{"compound": "reaction Ru(CH3)Cl(CO)3* + H* → RuCl(CO)3* + CH4* on Al-terminated RuAl(100)", "method": "optB88-vdW//rev-vdW-DF2", "remark": "the same calculation in rev-vdW-DF2 missed its lab check", "transition-state energy relative to the separately adsorbed reactants [eV]": 1.05}
{"compound": "the reaction CHCHC(CHC)CHC* + O* → CCHC(CHC)CHC* + OH* on Co(0001)", "method": "r²SCAN+rVV10//rev-vdW-DF2", "remark": "the same calculation in rev-vdW-DF2 missed its lab check; its magnetic state may differ from rev-vdW-DF2's", "transition-state energy relative to the separately adsorbed reactants [eV]": 1.22}
{"compound": "the reaction CHC* + O* → C2* + OH* on Rh(211)", "method": "rev-vdW-DF2", "remark": "this method missed its lab check", "transition-state energy relative to the separately adsorbed reactants [eV]": 2.04}
{"compound": "CHCCHO + O → CHCCO + OH reaction with all species adsorbed on Cu(111)", "method": "rev-vdW-DF2", "remark": "this method missed its lab check", "transition-state energy relative to the separately adsorbed reactants [eV]": 1.02}
{"compound": "reaction TaNF* + H* → TaN* + HF* on N-terminated ε-TaN(10-11)", "method": "RPBE//rev-vdW-DF2", "remark": "a reactant or product has no intact minimum", "transition-state energy relative to the separately adsorbed reactants [eV]": 3.75}
{"compound": "CH2CC(O)CHCCC + O → CHCC(O)CHCCC + OH reaction with all species adsorbed on Ir(211)", "method": "RPBE//rev-vdW-DF2", "remark": "a much lower path may exist", "transition-state energy relative to the separately adsorbed reactants [eV]": 2.70}
{"compound": "CH_ads + O_ads → OH_ads + C_ads on the (110) surface of tungsten", "method": "optB88-vdW//rev-vdW-DF2", "remark": "the same calculation in rev-vdW-DF2 missed its lab check", "transition-state energy relative to the separately adsorbed reactants [eV]": 2.33}
{"compound": "reaction Mo(N(CH3)2)(NH)* + H* → Mo(NH)* + HN(CH3)2* on Mo/N-terminated β-Mo2N(001)", "method": "optB88-vdW//rev-vdW-DF2", "remark": "the same calculation in rev-vdW-DF2 missed its lab check; the saddle is only one stage's, and another may be higher; a much lower path may exist; DFT didn't follow the whole path", "transition-state energy relative to the separately adsorbed reactants [eV]": 2.02}
{"compound": "conversion of C6H6* and O* to OH* and cyclic CCHCHCHCHCH* on ruthenium (10-15)", "method": "rev-vdW-DF2", "remark": "this method missed its lab check", "transition-state energy relative to the separately adsorbed reactants [eV]": 1.42}
{"compound": "the reaction TiCl4* + Si* → TiCl3* + SiCl* on Si/Ti-terminated C54-TiSi2(131) (axes a < b < c)", "method": "r²SCAN+rVV10//rev-vdW-DF2", "remark": "the same calculation in rev-vdW-DF2 missed its lab check; the barrier may be too low, as DFT didn't follow the whole path", "transition-state energy relative to the separately adsorbed reactants [eV]": 1.03}
{"compound": "Langmuir–Hinshelwood step TiF3(ad) + Al(CH3CH(CH2)CH3)3F(ad) → Ti(CH3CH(CH2)CH3)F3(ad) + Al(CH3CH(CH2)CH3)2F(ad) on Al-terminated Al3Ti(110)", "method": "RPBE//rev-vdW-DF2", "remark": "the barrier may be too low, as DFT didn't follow the whole path", "transition-state energy relative to the separately adsorbed reactants [eV]": 0.50}
{"compound": "Mo(C2H5)I3 + H → MoI3 + C2H6 reaction with all species adsorbed on Mo(110)", "method": "optB88-vdW//rev-vdW-DF2", "remark": "the same calculation in rev-vdW-DF2 missed its lab check; further bonds break past the saddle", "transition-state energy relative to the separately adsorbed reactants [eV]": 0.89}
{"compound": "elementary step Al(CH3CH(CH2)CH3)3Cl* + ScCl2* → Al(CH3CH(CH2)CH3)2Cl* + Sc(CH3CH(CH2)CH3)Cl2* on the mixed Al/Sc termination of Al3Sc(111)", "method": "optB88-vdW//rev-vdW-DF2", "remark": "the same calculation in rev-vdW-DF2 missed its lab check; the saddle is only one stage's, and another may be higher; DFT didn't follow the whole path", "transition-state energy relative to the separately adsorbed reactants [eV]": 0.38}
{"compound": "reaction Ti(N(CH3)2)2* + H* → Ti(N(CH3)2)* + HN(CH3)2* on Si/Ti-terminated Ti5Si3(0001)", "method": "rev-vdW-DF2", "remark": "this method missed its lab check; the program warned about an electronic state; the saddle is only one stage's, and another may be higher; DFT didn't follow the whole path", "transition-state energy relative to the separately adsorbed reactants [eV]": 2.14}
{"compound": "reaction Ni(tmeda)Cl2* + H* → Ni(tmeda)Cl* + HCl* on Si-terminated NiSi2(111)", "system": "tmeda: tetramethylethylenediamine", "method": "RPBE//rev-vdW-DF2", "remark": "a lower path, on which other bonds change too, may exist; only an estimate, as no saddle converged; further bonds break past the saddle", "transition-state energy relative to the separately adsorbed reactants [eV]": 0.97}
{"compound": "reaction dmap* + HI* → Hdmap* + I* on Ni(111)", "system": "Hdmap: 1-dimethylamino-2-propanol, dmap: 1-dimethylamino-2-propoxide", "method": "r²SCAN+rVV10//rev-vdW-DF2", "remark": "the same calculation in rev-vdW-DF2 missed its lab check; the path may rise further; only an estimate, as no saddle converged", "transition-state energy relative to the separately adsorbed reactants [eV]": 0.77}
{"compound": "reaction CuCl* + Al* → AlCl* + Cu* on Al-terminated θ-CuAl2(001)", "method": "r²SCAN+rVV10//rev-vdW-DF2", "remark": "the same calculation in rev-vdW-DF2 missed its lab check; the saddle is only one stage's, and another may be higher; DFT didn't follow the whole path", "transition-state energy relative to the separately adsorbed reactants [eV]": 0.59}
{"compound": "reaction Ti(N(CH3)2)3(NH2)(Cp)* + H* → Ti(N(CH3)2)2(NH2)(Cp)* + HN(CH3)2* on N/Ti-terminated TiN(100)", "method": "optB88-vdW//rev-vdW-DF2", "remark": "the same calculation in rev-vdW-DF2 missed its lab check; the saddle is only one stage's, and another may be higher; DFT didn't follow the whole path", "transition-state energy relative to the separately adsorbed reactants [eV]": 0.99}
{"compound": "Langmuir–Hinshelwood step TiBr2* + H* → TiBr* + HBr* on the Al-terminated (110) face of γ-TiAl", "method": "RPBE//rev-vdW-DF2", "remark": "may include the slab's own magnetism", "transition-state energy relative to the separately adsorbed reactants [eV]": 2.35}
{"compound": "reaction NH3* + O* → NH2* + OH* on Si-terminated NbSi2(10-12)", "method": "optB88-vdW//rev-vdW-DF2", "remark": "the same calculation in rev-vdW-DF2 missed its lab check; the surface itself rearranges; the barrier may be too low, as DFT didn't follow the whole path", "transition-state energy relative to the separately adsorbed reactants [eV]": 0.76}
{"compound": "the reaction NH* + O* → OH* + N* on Si-terminated Mo5Si3(110)", "method": "optB88-vdW//rev-vdW-DF2", "remark": "the same calculation in rev-vdW-DF2 missed its lab check", "transition-state energy relative to the separately adsorbed reactants [eV]": 1.99}
{"compound": "step in which adsorbed CoHCl and adsorbed H react to give adsorbed CoCl and adsorbed H2 on Al/Co-terminated CoAl(110)", "method": "RPBE//rev-vdW-DF2", "remark": "the program warned about an electronic state; only an estimate, as no saddle converged", "transition-state energy relative to the separately adsorbed reactants [eV]": 1.26}
{"compound": "Al(CH3)* + H* -> Al* + CH4* on RhAl(110) (Al/Rh termination)", "method": "rev-vdW-DF2", "remark": "this method missed its lab check", "transition-state energy relative to the separately adsorbed reactants [eV]": 1.88}
{"compound": "the reaction MoCl5* + SiCl3* → MoCl4* + SiCl4* on Si-terminated Mo3Si(110)", "method": "rev-vdW-DF2", "remark": "this method missed its lab check; the top lies below the separated reactants or products", "transition-state energy relative to the separately adsorbed reactants [eV]": 0.63}